Calculated properties

ωB97M(2)//PBE0-D3(BJ) run on gas-phase reaction Zn(acac)2(NH2Me) → Zn(acac)2 + MeNH2, acac: acetylacetonato (remark: not checked against measurements) finished: bond dissociation enthalpy at 298 K = 46.4 kJ/mol
transition-state theory on optB88-vdW//r²SCAN+rVV10 run on clean Cu(111) surface, reaction RuO4 → RuO3* + O* at a full inhibitor layer of 1,2,4-triazole (bound by triazole → C2H2N3* + ½ H2; 5.4 per nm²), less one molecule per cell,, 1.48 nm² slab cell, gas phase at 10 Pa (remark: not checked against measurements; an unconfirmed saddle; the inhibitors move aside, over an unknown barrier; the product can fall back, so it assumes a further step that takes 1 s; with estimated vibrations) finished: log10(net TOF / s⁻¹) at 150 °C, without competing reactions = -9.7, log10(net TOF / s⁻¹) at 250 °C, without competing reactions = -7.7, log10(net TOF / s⁻¹) at 350 °C, without competing reactions = -6.3
ωB97M(2)//PBE0-D3(BJ) run on gas-phase reaction Ir(Me-amd)(cod) → Ir(Me-amd) + cod, Me-amd: N,N'-dimethylacetamidinato, cod: 1,5-cyclooctadiene (remark: not checked against measurements) finished: bond dissociation enthalpy at 298 K = 507.1 kJ/mol
PBE0-D3(BJ)//ωB97X-D3(BJ) run on product complex for the gas-phase protonolysis reaction TiCl4 + N2H4 → Ti(NH2NH)Cl3 + HCl, multiplicity = 1 (remark: not checked against measurements) finished: H(298 K) − ΣH(free reactants, 298 K) = -17.2 kJ/mol
CCSD(T)//ωB97X-D3(BJ) run on gas-phase DEA reaction VO2(OH) + e⁻ → VO(OH) + O⁻ (remark: not checked against measurements; some of this molecule's thresholds have a large triples correction) finished: thermochemical onset at 0 K = 4.67 eV
HSE06 run on LaZnGa (P63/mmc), r2SCAN structure finished: Fermi velocity averaged over the Fermi surface = 6.05 ×10⁵ m/s
rev-vdW-DF2//r²SCAN+rVV10 run on amorphous HfO2 with 6.7×10¹⁴ OH/cm², reaction [C4H9S]* + MoO2Cl2 → Cl* + [C4H9S]MoO2Cl at a full inhibitor layer of butanethiol (bound by BuSH + OH* → C4H9S* + H2O; 3.3 per nm²), less one molecule per cell,, 1.19 nm² periodic slab model (remark: not checked against measurements; one patch of a glass that a learned potential made) finished: ΔE_rxn (separated reactants → adsorbed products) = -0.71 eV, reaction energy including product desorption, relative to the separated reactants = 0.06 eV
B2GP-PLYP-D3(BJ)//ωB97X-D3(BJ) run on separation of gas-phase In(O2CH) into neutral In and O2CH fragments (remark: not checked against measurements) finished: bond cleavage energy at 0 K = 4.66 eV
PBEsol run on Mg and Ta co-doped wurtzite AlN (16.7% and 8.33% of cation sites, respectively), (0001) film, in-plane biaxial strain -2%, a single quasi-random Al36Mg8Ta4N48 configuration, best (lowest) unconstrained path found for reversing P in 48 f.u. (remark: not checked against measurements) finished: polarization switching barrier = 87.4 meV per formula unit
RPBE on rescaled PBEsol geometries run on Co (cobalt) (P63/mmc), cleavage through a sheet of interstitial H in the (0001) plane, 1 H per 4 primitive in-plane unit cells (planar density 4.78 × 10¹⁴ cm⁻²), electrically neutral cell, fracture plane between layers initially 1.98 Å apart (remark: not checked against measurements) finished: Griffith work of fracture after relaxation (both fracture surfaces together) = 3.33 J m-2
optB88-vdW//rev-vdW-DF2 run on Ti(N(CH3)2)3Cp adsorbed on N/Ti-terminated TiN(100) (remark: the same calculation in rev-vdW-DF2 missed its lab check on binding energies) finished: harmonic Gibbs free energy of adsorption at 10 Pa and 200 °C = 0.38 eV, harmonic Gibbs free energy of adsorption at 10 Pa and 300 °C = 0.69 eV, harmonic Gibbs free energy of adsorption at 10 Pa and 400 °C = 1.00 eV
B3LYP-D4/C-PCM run on intermediate in the aqueous oxidation of the Si-Si bond of SiH(OH)-SiH2 in the ring SiH(OH)(SiH2)3 (a cluster model of amorphous silicon) by peracetic acid, 3 further explicit waters, etchant at 1 mol/L, multistep oxidation; at this point: adduct finished: Si–Si distance to the leaving group = 2.387 Å
ωB97M-V/SMD//B3LYP-D4 with no outer waters run on [Zn(CH2N5)(H2O)5]+ in aqueous media, octahedral, singlet, ligand bound by 1 ring N; ligand, in any protonation state: 5-aminotetrazolate finished: HOMO eigenvalue = -9.413 eV, lowest virtual orbital energy ε_L (possibly a diffuse state) = 0.454 eV, continuum-model energy of solvation = -383.2 kJ/mol, magnitude of the dipole moment with the center of mass as origin = 15.72 D
r²SCAN+rVV10 run on bare Si(100), with buckled dimers (p(2×2)), reaction InMe3 → InMe2* + Me* (dissociative adsorption), computational cell spanning 1.18 nm^2 finished: change in the cell's outward dipole (with the products adsorbed, from the surface before the step) = 0.38 e Å
rev-vdW-DF2 on r²SCAN+rVV10 geometries run on a-SiCN:H (21 at.% H, Si46N32C26H28), reaction Si-N + H2O → Si-OH + H-N of one molecule with one Si-N bond, one bond chosen as representative, 1.79 Å long, coordination 4 N at the attacked Si and 3 Si at the leaving N, angles to the bond at that N 115° and 124° (remark: barely checked against measurements; the glass is a bond-switching model; this glass's gap and easiest reactions may be those of defects; probably about 0.2 eV too low, to judge by coupled cluster on molecules) finished: transition-state energy relative to the gas-phase molecule and pristine glass = 1.80 eV
spin-polarized r²SCAN+rVV10 on geometries relaxed without spin run on RuO2/o-ZrO2/RuO2 stack in short circuit ((001)-oriented Pca2_1 film, O-terminated (100) electrodes), 8 cation planes thick, rutile RuO2 strained to fit the film, abrupt single-domain model, polarization counted from cubic fluorite, polarity named as it started (remark: the same calculation in HSE06 missed its lab check; the film's middle turned into the tetragonal phase; an electrode reconstructed; sensitive to spin) finished: electron Schottky barrier height with polarization pointing away from the interface = 2.64 eV, electron Schottky barrier height with polarization pointing toward the interface = 2.70 eV, hole barrier Φ_h at the interface with negative bound polarization charge = 1.98 eV, φ_Bp at the interface where P points from the film into the electrode = 1.93 eV
PBEsol run on anatase TiO2 with 2 W_Ti + 1 Ti vacancy per 8 f.u., most stable configuration found, cell and ions fully relaxed, P2 symmetry, ideal anatase axes (a ≤ b), single-domain response at fixed strain, T = 0 K (remark: the same calculation in r2SCAN+rVV10 missed its lab check; the cell is polar, so this may be a frozen ferroelectric's response) finished: minimum principal static relative permittivity = 17.9, middle eigenvalue of the static dielectric tensor = 44.9, highest principal value of the static permittivity tensor = 66.2
rev-vdW-DF2//r²SCAN+rVV10 run on GaN(10-10) with coadsorbed OH (one on each surface Ga) and H (one on each surface N), etch step *Ga + *NH2 + HF(g) → *Ga-F + NH3(g) (HF turning NH2 into NH3; once the site has reacted with 1 HF), lateral cell size: 0.99 nm² (remark: not checked against measurements) finished: E_ads of the reactant (negative if bound) = -0.69 eV, energy of reaction for infinitely separated reactants and products = -0.10 eV, ΔE on going from isolated reactants to isolated products at the preferred site among those tested = -0.59 eV, ΔE (separated reactants → adsorbed products) = -0.52 eV
LAK + Boltzmann transport with a constant relaxation time run on Ti6O (P-31c), r2SCAN lattice parameters and atomic positions (remark: the same calculation in r2SCAN missed its lab check on Hall coefficients for a constant mean free path) finished: ordinary low-field Hall coefficient R_H for B ∥ a at 295 K (negative for electrons) = 3.54 ×10⁻¹⁰ m³/C, low-field ordinary R_H (295 K, H ∥ c) = -4.93 ×10⁻¹⁰ m³/C, ordinary R_H at 295 K (low-field limit, directional average, negative if electron-like) = 0.719 ×10⁻¹⁰ m³/C
rev-vdW-DF2//r²SCAN+rVV10 run on Cu2O(100) with 5.6 bridging OH per nm² (a model of copper's native oxide), carrying the product of O-H* + RuO4 → O-RuO3(OH)*, reaction RuO3(OH)* + H2 → RuHO2(OH)2*, 1.43 nm² cell (remark: not checked against measurements; a spin crossing wasn't calculated; its electronic state is in doubt; the precursor's own reaction is doubtful) finished: barrier height measured from the adsorbed state = 1.37 eV, energy of the transition state with respect to the separated reactants = 1.29 eV
r2SCAN run on excess Pb atom dissolved in porous OSG (SiCOH) at two methyl groups per three Si, charge state 0, averaged over the lowest-energy site in each cell (remark: this method missed its lab check; the glass is a bond-switching model) finished: shortest interatomic distance from Pb = 1.86 Å
LAK on r²SCAN geometries run on InGaZnO4 (amorphous, quench rate = 3 K/ps), In atom (neighbours O at 2.17, 2.17, 2.19, 2.24, 2.28 and 2.31 Å; nearest metal Ga at 3.14 Å; 3.12 Å from the defect) at interstitial H (charge +1; as a hydroxyl; nearest metals Ga at 2.3 Å, In at 2.5 Å, In at 2.8 Å, In at 3.1 Å and Zn at 3.2 Å) (remark: such values missed their lab check, which had only other elements; a learned potential made the glass) finished: ¹¹⁵In NQCC (C_Q) = 144 MHz, electric-field-gradient (EFG) asymmetry η = 0.82
r²SCAN with HSE06 band edges run on zinc-blende aluminum phosphide (F-43m), Cl substituting for P (ClP) finished: (2+/+) level relative to the valence band maximum = 1.81 eV, (2+/+) level's depth below the conduction band minimum = 0.48 eV, (+/0) level relative to the valence band maximum = 2.13 eV, (+/0) level's depth below the conduction band minimum = 0.15 eV
ωB97M-V//ωB97X-D3(BJ) run on gas-phase dissociation SnCl4(thf)⁺ (in loosely held pieces) → SnCl4 + THF⁺, thf: tetrahydrofuran (remark: not checked against measurements) finished: dissociation energy (T = 0 K) = 0.34 eV